DFT results

Ta₂MoGa in P4/mmm was studied in r2SCAN, where its DOS within ~0.4 eV of E_F equals 0.529 states/eV per atom.

Within HSE06, a neutral vacant Cr site (VCr) in CrFe₂GaC in P4/mmm (30 atoms/cell) is found to have a DOS within ~0.4 eV of E_F of 0.296 states/eV per atom, a degree of spin polarisation around E_F of -11.29 %, a net spin magnetisation per cell of 43.06 μB and a maximum site-projected spin moment of 2.709 μB.

Within BLYP, Co₃Ag₂ in P3m1 is found to have a DOS within ~0.4 eV of E_F of 0.925 states/eV per atom, a degree of spin polarisation around E_F of -62.30 % and a maximum site-projected spin moment of 1.739 μB.

A neutral vacant Al site (VAl) (next to 2 N) in Ga₆Al₂N₅As₃ in P1 (32 atoms/cell) was studied in r2SCAN, where its DOS within ~0.4 eV of E_F equals 0.095 states/eV per atom.

BaMo2WSe3 in P21/m was studied in optPBE-vdW, where its DOS within ~0.4 eV of E_F equals 0.503 states/eV per atom and its E_mix (ref. BaMo₃Se₃ and BaW₃Se₃, both P63/m) equals -1.520 meV atom⁻¹.

Y₅In₃ in C2/c was studied in HSE06 (remark: doubtful: the average over energy may be far from the value at the Fermi level itself, and can even change the other way), where its DOS within ~0.4 eV of E_F equals 0.593 states/eV per atom.

Within r2SCAN+D3(BJ), a Sb substitutional on Se (SbSe) (site 2 of 3) in TaW₃S₂Se₆ in P6̄m2 (doped with 4.17% antimony) is found to have a DOS within ~0.4 eV of E_F of 0.285 states/eV per atom.

A F substitutional on O (FO) (2-fold site) in PdHgRh₂O₆ in Cmmm (1 in every 18 substituted) was studied in r2SCAN, where its DOS within ~0.4 eV of E_F equals 0.583 states/eV per atom.

Within vdW-DF2, a neutral vacant Ti site (VTi) (site 2 of 3) in TiCu₂Al in P4mm (48 atoms/cell) is found to have a DOS within ~0.4 eV of E_F of 0.603 states/eV per atom.

Sc₂PdPt₈Bi in I4/mmm (middle one of the dopant pairs) was studied in BEEF-vdW, where its DOS within ~0.4 eV of E_F equals 0.529 states/eV per atom.

Within PBEsol, a Sn substitutional on Sb (SnSb) in MgAuSb in I4̄m2 (doped with 12.5% tin and biaxially strained by -2% in the (001) plane) is found to have a DOS within ~0.4 eV of E_F of 0.143 states/eV per atom.

PtPdSn₄ in P4/mmm was studied in LDA, where its DOS within ~0.4 eV of E_F equals 0.393 states/eV per atom.

bismuth-I was studied in LDA (remark: doubtful), where its DOS within ~0.4 eV of E_F equals 0.201 states/eV per atom.

Within PBEsol, Au substituting for Pd (site 2 of 2) in Pd2NiAg3Sn2 in Pm (1 in 8) is found to have a DOS within ~0.4 eV of E_F of 0.475 states/eV per atom.

A neutral vacant Ti site (VTi) in Ti₂Ni₉Zn in P4/mmm (48 atoms/cell) was studied in PBEsol (remark: doubtful), where its DOS within ~0.4 eV of E_F equals 0.979 states/eV per atom, its net spin magnetisation per cell equals 6.866 μB and its maximum site-projected spin moment equals 0.380 μB.

Within PBEsol, a neutral Hf vacancy in Hf4InGa in P4/mcc (24-atom cell) is found to have a DOS within ~0.4 eV of E_F of 0.918 states/eV per atom.